Q: What does harmonic transition-state theory on RPBE//rev-vdW-DF2 give for the reaction SiH3N(CH3)2* → SiH2N(CH3)2* + H* on Sc/Si-terminated ScSi(010) (axes c < a < b) (remark: no saddle, as the path falls straight to the products)?
A: The log10(kf/s⁻¹) at 200 °C is 13.0, the log10(kf/s⁻¹) at 300 °C is 13.1, the log10(kf/s⁻¹) at 400 °C is 13.1, the base-10 logarithm of the per-site reverse rate constant in s⁻¹ at 300 °C and unit coverages is 8.4 and the reactive sticking coefficient at 300 °C (log10) is -0.6.

Q: What does harmonic transition-state theory on RPBE//rev-vdW-DF2 give for the reaction Si2H6* + Cl* → SiH3SiH2* + HCl* on Ru/Si-terminated CsCl-type RuSi(110) precovered with 7.2 Cl per nm² (0.97 nm² cell) (remark: the surface itself rearranges; the layer rearranges into a higher form than its reference, and a lower one may exist; the barrier may be far too high, as the path may not begin at the reactant's lowest pose)?
A: The log₁₀(k1/s⁻¹), forward step, per site with θ = 1 for each adsorbed reactant, T = 200 °C is 0.0, the log₁₀(k1/s⁻¹), forward step, per site with θ = 1 for each adsorbed reactant, T = 300 °C is 2.5 and the log₁₀(k1/s⁻¹), forward step, per site with θ = 1 for each adsorbed reactant, T = 400 °C is 4.3.

Task: estimate the harmonic transition-state theory on rev-vdW-DF2 result for the reaction Ni(CH2CHCH2)(Cp)* → Ni(cyclo[CCHCHCHCH])(CH2CHCH2)* + H* on Si-terminated NiSi2(111) precovered with 5.2 CH2CHCH2 per nm² (surface cell area 1.15 nm²) (remark: this method missed its lab check on clean surfaces' barriers; the surface itself rearranges; the layer rearranges into a lower form than its reference; the layer has a lower arrangement that the search missed; the saddle has no imaginary mode on a rigid slab; counts from the reactant's rearranged layer; the search may have missed a lower arrangement of the layer; a lower path may have been missed; may be too fast, as any rise to the separated fragments isn't counted).
Answer: log10(kf/s⁻¹) at 200 °C -14.8, log10(kf/s⁻¹) at 300 °C -10.1 and log10(kf/s⁻¹) at 400 °C -6.8

Q: What does harmonic transition-state theory on optB88-vdW//rev-vdW-DF2 give for Ru(CO)5* dissociation into Ru(CO)4* and CO* on H-precovered Ru(0001) (7.5 H/nm²) (surface cell area 1.59 nm²) (remark: the same calculation in rev-vdW-DF2 missed its lab check on clean surfaces' barriers; a ligand is bound by another atom than usual; it may split as it lands; may be too fast, as any rise to the separated fragments isn't counted)?
A: The log10(kf/s⁻¹) at 200 °C is 10.9, the log10(kf/s⁻¹) at 300 °C is 11.2 and the log10(kf/s⁻¹) at 400 °C is 11.4.